DFT results

Formula & System & Functional & Remark & Result \\
\hline
V_O in a-In-W-O (In:W = 14:1) & EF at the CBM, referenced to ½O₂ & HSE06 (relaxed in HSE06) & a learned potential made the glass; not checked against measurements; single trapped electrons weren't searched, and may be lower in hybrids & standard deviation over sites of the formation energy (charge +2) 0.49 eV \\
α-cristobalite SiO₂(101) with a surface chlorine density of 4.9 nm⁻² & etch step (*O)3SiCl + HCl(g) → (*O)2SiCl2 + *OH (HCl breaking the Si-O back bond), 1.63 nm² supercell & transition-state theory on HSE06-D3(BJ)//r2SCAN+rVV10 with a ωB97M-V cluster correction & r2SCAN+rVV10 missed its lab check on barriers & log10 of the rate of crossing the barrier in s⁻¹ (from the gas at 1 Torr, per free site, 25 °C) -25.3; log10 of the rate of crossing the barrier in s⁻¹ (from the gas at 1 Torr, per free site, 250 °C) -13.6; log10 of the rate of crossing the barrier in s⁻¹ (from the gas at 1 Torr, per free site, 600 °C) -7.3; log10 of the rate constant of crossing the barrier in s⁻¹ (from the adsorbed state, 25 °C) -18.9; log10 of the rate constant of crossing the barrier in s⁻¹ (from the adsorbed state, 250 °C) -6.2 \\
single Mn atom adsorbed on Ti(0001) at a biaxial strain of −1.5% & - & DFT-PBEsol & the same calculation in r2SCAN+rVV10 missed its lab check on metal adatoms; the adatom is metastable, as it's lower once it enters or rearranges the surface; the program warned about an electronic state; functionals disagree on its spin & adsorption energy from the free atom (negative if bound) -3.755 eV \\
the reaction SiCl2N(CH3)2* → SiClN(CH3)2* + Cl* on Si-terminated HfSi(210) (axes b < c < a) & - & optB88-vdW//rev-vdW-DF2 & not checked against measurements & reaction energy (each species adsorbed separately) -0.39 eV \\
m-ZrO₂ & nearest-neighbor Hf(Zr)–Mg(Zr) pair, charge -1, spin 1/2, about C1 symmetry, nucleus: Hf with 7 O at 2.05 to 2.23 Å, part of the defect, 2.23 Å from the atom with the most spin & DFT-HSE06 & this charge is never the stable one; the isotropic part lacks core polarization & principal ¹⁷⁷Hf hyperfine value (smallest in size) -15.4 MHz; principal ¹⁷⁷Hf hyperfine value (middle in size) -16.1 MHz; principal ¹⁷⁷Hf hyperfine value (largest in size) -17.9 MHz \\
OH-containing amorphous SiO₂ (OH/Si molar ratio 1/6, cell composition Si₃₆O₇₅H₆) & one Cl2 molecule, most favorable site in one cell, center to nearest glass atom 2.95 Å before insertion, shortest contact after insertion 2.91 Å for Cl–O & r2SCAN on r2SCAN+rVV10 geometries & not checked against measurements; the glass is a bond-switching model & solution energy (from the free gas, negative if bound) 0.11 eV \\
single He atom inserted into amorphous Ru₅₀Ta₅₀ & averaged over supercells, no ZPE correction & RPBE on rescaled r2SCAN geometries & not checked against measurements; a site's energy may be too low, if the glass itself settled; for H in metallic glasses such barriers are mostly above the measured ones; a learned potential made the glass & activation energy of diffusion 1.40 eV \\
amorphous In-Zn oxide (In:Zn = 1:3) & O atom (neighbours Zn at 1.94 Å (which has 4 O), Zn at 1.96 Å (4 O), Zn at 2.01 Å (4 O), Zn at 2.01 Å (3 O); 2.4 Å from the defect) at an O vacancy (charge 0; the missing O was bonded to 2 In and 1 Zn; nearest metals Zn at 1.2 Å, In at 1.9 Å, In at 2.1 Å, Zn at 3.2 Å and Zn at 3.4 Å) & HSE06 ΔSCF on r2SCAN geometries & not checked against measurements; a learned potential made the glass & core-level O 1s binding-energy shift (relative to its element's mean in the defect-free film) 0.19 eV \\